DFT results

formula	space group	system	functional	remark	result
ZnGaInO4	P2/m, #10	gold at the gallium position (AuGa), ordered-cation model, ground-state structure for each q	r²SCAN	the supercell may bias an open shell's anisotropy; not checked against measurements	lowest principal value of the elastic dipole tensor for q = -1, EF = E_VBM (positive = expansive) 6.7 eV; intermediate principal double-force moment of the defect (elastic dipole, positive = expansive), charge -1, Fermi level at the top of the valence band 12.4 eV; maximum eigenvalue of the elastic dipole tensor Pij for q = -1 and EF = E_VBM (positive = expansive) 16.8 eV
monoclinic HfO2	P21/c	Mg on Hf's site, in its lowest form at each charge	DD-r²SCAN	not checked against measurements	algebraically smallest eigenvalue of Pij, the elastic dipole tensor, in the 0 charge state (positive if the crystal expands) -6.0 eV; middle principal value of the elastic dipole tensor Pij at q = 0 (positive = expands the crystal) -0.8 eV; largest principal value of the elastic dipole tensor in charge state 0 (positive for lattice expansion) 5.8 eV
alpha-Al2O3	R-3c, #167	rhodium at the aluminum position (RhAl), ground-state structure at each charge state q	HSE06	not checked against measurements	algebraically smallest eigenvalue of Pij, the elastic dipole tensor, in the 0 charge state (positive if the crystal expands) 8.2 eV; middle principal value of the elastic dipole tensor Pij at q = 0 (positive = expands the crystal) 8.8 eV; largest principal value of the elastic dipole tensor in charge state 0 (positive for lattice expansion) 8.8 eV
ordered Hf0.5Zr0.5O2	Pc, #7	silicon at the hafnium position complexed with an oxygen monovacancy (SiHf–VO), ordered alloy, lowest-energy configuration for each charge state	DD-r²SCAN	not checked against measurements	algebraically smallest eigenvalue of Pij, the elastic dipole tensor, in the 0 charge state (positive if the crystal expands) 3.3 eV; middle principal value of the elastic dipole tensor Pij at q = 0 (positive = expands the crystal) 6.9 eV; largest principal value of the elastic dipole tensor in charge state 0 (positive for lattice expansion) 10.6 eV